non-crystalline SiCN hydrogenated to 21 at.% H (cell formula Si₄₆N₃₂C₂₆H₂₈), reaction Si-N + H2 → Si-H + H-N of one molecule with one Si-N bond, for a single 1.87 Å bond selected for its low transition-state energy, attacked Si coordinated by 3 N and 1 C, leaving N by 3 Si at 108° and 133° to that bond / r2SCAN+rVV10 (remark: this method missed its lab check on reaction energies; the glass is a bond-switching model; this glass's gap and easiest reactions may be those of defects) / net reaction energy E_rxn (reference: molecule in vacuum and empty glass matrix, negative values favorable) -0.71 eV
the reaction Al(N(CH3)2)Cl2* → AlCl2* + N(CH3)2* on Al-terminated NiAl(100) / optB88-vdW//rev-vdW-DF2 (remark: this method puts whole depositions too far uphill) / energy of reaction with all species adsorbed separately 0.33 eV